Calculated properties

AlBrS (P3m1, trigonal) | SG4 (remark: doubtful: it includes the strain energy of another functional's geometry) | E_f -1.08 eV/atom
chalcopyrite AgAlS2 (I-42d, tetragonal) | PET-OMAD-S (machine-learned potential) | E_f -0.76 eV/atom
Ag3Al2InY6 (Immm, orthorhombic) | r²SCAN | E_f -0.44 eV/atom
Mg4Se5Sn (Immm, orthorhombic) | r²SCAN | E_f -1.20 eV/atom
Ca2O7SrTi2 (I4/mmm, tetragonal) | r2SCAN+D3(BJ) | E_f -3.45 eV/atom
CoMg (Pm-3m, cubic) | optPBE-vdW | E_f 0.18 eV/atom
Nb4S9TeZr (P3m1, trigonal) | HSE06+D3(BJ) | E_f -1.24 eV/atom
Zr3Pt3GeSi2 (Imm2) | PBEsol | E_f -1.06 eV/atom
CuInPt2 (Fm-3m, cubic) | LDA | E_f -0.30 eV/atom
Mo2PtCu (Pmm2) | BEEF-vdW | E_f -0.03 eV/atom
BaAu3In (I4mm) | LDA | E_f -0.46 eV/atom
Se3TeVW (P3m1, trigonal) | LDA | E_f -0.55 eV/atom
Y2HfZrN2O4 (C2) | MACE-MPA-0+D3(BJ) (machine-learned potential) | E_f -2.95 eV/atom
B4BiPSb2 (R3m, rhombohedral) | LDA | E_f 0.43 eV/atom
Cl6LiRu (R-3, rhombohedral) | PBEsol (remark: not the ground state) | E_f -0.80 eV/atom
C6MoSi4Ti (Pmm2, orthorhombic) | LDA | E_f -0.03 eV/atom